Calculated properties

- C6H3KN2O4 (space group Cc): r2SCAN (remark: signs depend on the cell's orientation) second-harmonic coefficient (d33) 0.06 pm/V, second-harmonic coefficient (d11) 0.06 pm/V, second-harmonic coefficient (d32) -0.04 pm/V, second-harmonic coefficient (d31) -0.01 pm/V, second-harmonic coefficient (d12) -0.01 pm/V, second-harmonic coefficient (d13) 0.00 pm/V
- Cu4SnP10 (space group R3m): r2SCAN (remark: signs depend on the cell's orientation) second-harmonic coefficient (d22) 115 pm/V, second-harmonic coefficient (d33) 60.0 pm/V, second-harmonic coefficient (d31) 43.8 pm/V
- In2Zn3O6 (space group R3m): r2SCAN (remark: signs depend on the cell's orientation) second-harmonic coefficient (d33) -12.0 pm/V, second-harmonic coefficient (d31) 3.13 pm/V, second-harmonic coefficient (d22) -2.08 pm/V
- Ti4SrBa3O12 (space group I4mm): r2SCAN (remark: signs depend on the cell's orientation) second-harmonic coefficient (d31) -10.3 pm/V, second-harmonic coefficient (d33) -10.2 pm/V
- Ga2Te3 (space group Cc): r2SCAN (remark: signs depend on the cell's orientation) second-harmonic coefficient (d33) 293 pm/V, second-harmonic coefficient (d12) 121 pm/V, second-harmonic coefficient (d11) -94.2 pm/V, second-harmonic coefficient (d32) -86.2 pm/V, second-harmonic coefficient (d31) -69.3 pm/V, second-harmonic coefficient (d13) 5.21 pm/V
- TaLaSr2N4 (space group Pmn2_1): r2SCAN (remark: signs depend on the cell's orientation) second-harmonic coefficient (d33) -19.2 pm/V, second-harmonic coefficient (d32) 7.74 pm/V, second-harmonic coefficient (d31) 6.28 pm/V
- In4ZnP4S (space group R3m): r2SCAN (remark: signs depend on the cell's orientation) second-harmonic coefficient (d33) 72.1 pm/V, second-harmonic coefficient (d22) -44.3 pm/V, second-harmonic coefficient (d31) -25.4 pm/V
- Y6Ca2BaO12 (space group P-6): r2SCAN (remark: signs depend on the cell's orientation) second-harmonic coefficient (d11) 0.21 pm/V, second-harmonic coefficient (d22) -0.09 pm/V
- GeSbF5 (space group P1): r2SCAN (remark: signs depend on the cell's orientation) second-harmonic coefficient (d31) 1.10 pm/V, second-harmonic coefficient (d33) 0.73 pm/V, second-harmonic coefficient (d16) 0.69 pm/V, second-harmonic coefficient (d12) -0.56 pm/V, second-harmonic coefficient (d32) 0.47 pm/V, second-harmonic coefficient (d13) 0.45 pm/V
- SnAu2BaSeS3 (space group P1): r2SCAN (remark: signs depend on the cell's orientation) second-harmonic coefficient (d22) -20.4 pm/V, second-harmonic coefficient (d33) -9.54 pm/V, second-harmonic coefficient (d11) -8.39 pm/V, second-harmonic coefficient (d12) 8.09 pm/V, second-harmonic coefficient (d13) 6.98 pm/V, second-harmonic coefficient (d23) 6.32 pm/V
- Sn2Ti3O10 (space group Cmm2): r2SCAN (remark: signs depend on the cell's orientation) second-harmonic coefficient (d33) -1.67 pm/V, second-harmonic coefficient (d31) -0.91 pm/V, second-harmonic coefficient (d32) -0.20 pm/V
- CdMgTe2 (space group R3m): r2SCAN (remark: signs depend on the cell's orientation) second-harmonic coefficient (d33) -29.0 pm/V, second-harmonic coefficient (d22) 26.9 pm/V, second-harmonic coefficient (d31) 16.3 pm/V
- GaAgSeS (space group I2_12_12_1): r2SCAN (remark: signs depend on the cell's orientation) second-harmonic coefficient (d14) -25.3 pm/V
- BaAu2GeSeS3 (space group P1): r2SCAN (remark: signs depend on the cell's orientation) second-harmonic coefficient (d33) -3.97 pm/V, second-harmonic coefficient (d23) -2.87 pm/V, second-harmonic coefficient (d14) -1.52 pm/V, second-harmonic coefficient (d31) 0.77 pm/V
- HfGaSbO6 (space group P4_2nm): r2SCAN (remark: signs depend on the cell's orientation) second-harmonic coefficient (d33) 0.75 pm/V, second-harmonic coefficient (d31) 0.02 pm/V
- lithium gallosilicate bromide sodalite (Ga3Li4Si3O12Br): r2SCAN (remark: signs depend on the cell's orientation) second-harmonic coefficient (d14) 0.73 pm/V